Calculated properties

model 3 of the SiO2/Si(001) interface, Si atom (bonded to 4 Si at 2.45 to 2.50 Å; 1.7 Å from the defect's centre; 3.4 Å into the Si from the interface) at a Si vacancy with added H (charge -1; 3.0 Å into the Si from the interface) in a stack / r2SCAN ΔSCF on HSE06 geometries (remark: atoms' shifts narrowly missed their lab check; one small model of the interface; atoms move off their sites; the frozen core made Si's shifts 12% too large in test molecules) / Si 2p binding energy shift with respect to the average in the interior of defect-free silicon -0.36 eV
bilayer model 2 of a-SiO2 on top of a-InGaZnO4, Si atom (bonded to 3 O at 1.59 to 1.60 Å and 1 F at 1.61 Å; bonded to the added F; 3.4 Å into the amorphous SiO2 from the interface) at an O vacancy with added 2 F (charge 0; 1.8 Å into the amorphous SiO2 from the interface) in a stack / r2SCAN ΔSCF on HSE06 geometries (remark: atoms' shifts narrowly missed their lab check; one small model of the interface; the frozen core made Si's shifts 12% too large in test molecules) / Si 2p CLS vs. mean BE inside defect-free a-SiO2 0.00 eV
layer of (001)-oriented m-HfO2 with an amorphous SiO2 underlayer, Si atom (bonded to 3 O at 1.62 to 1.63 Å and 1 Si at 2.60 Å; 1.3 Å from the defect's centre; 3.5 Å into the amorphous SiO2 from the interface) at an O vacancy (charge 0; 3.4 Å into the amorphous SiO2 from the interface) in a stack / HSE06 ΔSCF (remark: atoms' shifts narrowly missed their lab check; one small model of the interface; the frozen core made Si's shifts 12% too large in test molecules) / Si 2p CLS vs. mean BE inside defect-free a-SiO2 -0.53 eV
4H-silicon carbide, carbon-site beryllium (Be_C), 4H polytype, charge +4, on the C site with 4 Si at 1.89 Å, atom: Si with 3 C at 1.82 to 1.89 Å and 1 Be at 2.32 Å, 2.1 Å from the defect / HSE06 ΔSCF on r2SCAN geometries (remark: such values missed their lab check; the frozen core may make Si's shifts 10 to 20% too large) / silicon 2p core-electron binding energy minus its value at the same site in the defect-free lattice 1.97 eV / Si 2p BE shift referenced to the mean over Si sites in the pristine host 1.99 eV
o-Hf0.5Zr0.5O2(100) on a-SiO2, Si atom (bonded to 4 O at 1.59 to 1.64 Å; 2.2 Å from the defect's centre; 1.5 Å into the amorphous SiO2 from the interface) at an O vacancy (charge +2; 0.6 Å into the amorphous SiO2 from the interface) in a stack / r2SCAN ΔSCF on HSE06 geometries (remark: atoms' shifts narrowly missed their lab check; one small model of the interface; the alloy is an ordered stand-in; includes a wider rearrangement of the stack; atoms move off their sites; the frozen core made Si's shifts 12% too large in test molecules) / Si 2p CLS vs. mean BE inside defect-free a-SiO2 0.08 eV
HfO2/SiO2 gate stack on Si0.75Ge0.25(001) biaxially strained to Si, Si atom (bonded to 1 O at 1.68 Å, 1 N at 1.70 Å, 1 Si at 2.31 Å and 1 Ge at 2.33 Å; bonded to the added N; 0.7 Å into the Si0.75Ge0.25 from the Si0.75Ge0.25/SiO2 interface at the channel's upper face) at a Si dangling bond (backed by one Ge, one O and one Si) with added NH2 (charge 0; 0.3 Å into the amorphous SiO2 from the Si0.75Ge0.25/SiO2 interface at the channel's upper face) in a stack / r2SCAN ΔSCF on HSE06 geometries (remark: atoms' shifts narrowly missed their lab check; one small model of the interface; the alloy is an ordered stand-in; the frozen core made Si's shifts 12% too large in test molecules) / defect-induced shift in the Si 2p binding energy of the same atom 0.15 eV
SiO2/4H-SiC (polar faces, model 3), Si atom (bonded to 1 H at 1.79 Å and 4 C at 1.89 to 1.93 Å; bonded to the added H; 6.4 Å into the 4H-SiC from the interface at the C face (000-1) of 4H-SiC) at interstitial H (charge -1; 7.0 Å into the 4H-SiC from the interface at the C face (000-1) of 4H-SiC) in a stack / r2SCAN ΔSCF on HSE06 geometries (remark: atoms' shifts narrowly missed their lab check; one small model of the interface; the frozen core made Si's shifts 12% too large in test molecules) / shift in the silicon 2p core-electron binding energy from its mean inside the pristine 4H-SiC -0.55 eV
SiO2 on polar-face GaN, Si atom (bonded to 3 O at 1.58 to 1.60 Å and 1 F at 1.68 Å; bonded to the added F; 2.0 Å into the amorphous SiO2 from the interface at the Ga face (0001) of GaN) at an O vacancy with added F (charge 0; spin moment 1 μB; 1.0 Å into the amorphous SiO2 from the interface at the Ga face (0001) of GaN) in a stack / PBEsol ΔSCF on HSE06 geometries (remark: atoms' shifts narrowly missed their lab check; one small model of the interface; the mean of any spin-split line; the frozen core made Si's shifts 12% too large in test molecules) / defect-induced shift in the Si 2p binding energy of the same atom 0.87 eV
SiO2/strained-Si0.75Ge0.25(110) (in-plane lattice constant of Si), Si atom (bonded to 1 O at 1.64 Å, 1 N at 1.82 Å and 2 Si at 2.43 to 2.47 Å; bonded to the added N; 0.8 Å into the Si0.75Ge0.25 from the interface) at a Si dangling bond (backed by three Si, a centre of the Pb family) with N in place of the Si (charge 0; 1.2 Å into the Si0.75Ge0.25 from the interface) in a stack / HSE06 ΔSCF (remark: atoms' shifts narrowly missed their lab check; one small model of the interface; the frozen core made Si's shifts 12% too large in test molecules) / defect-induced shift in the Si 2p binding energy of the same atom 1.02 eV